HSE06 run on baddeleyite-type hafnium(IV) oxide, S_O–Vac_Hf complex, charge -1, spin 1/2, on the O site with 3 Hf at a mean 2.08 Å, about C1 symmetry, nucleus: Hf with 6 O at 1.96 to 2.24 Å and 1 S at 2.77 Å, 2.77 Å from the atom with the most spin (remark: this charge is never the stable one; the isotropic part lacks core polarization) finished: ¹⁷⁷Hf A-tensor eigenvalue of smallest magnitude = 3.06 MHz, ¹⁷⁷Hf HFC principal value Aii (second largest in magnitude) = 3.92 MHz, largest-magnitude principal value of the ¹⁷⁷Hf hyperfine tensor = 5.12 MHz